Computed values

When NiKP₃O₉ (R3, #146) is calculated with r²SCAN+U, the enthalpy of formation is -2.35 eV/atom.
We ran r²SCAN on LaBiS3 (Pnma) and found that its enthalpy of formation is -1.46 eV/atom.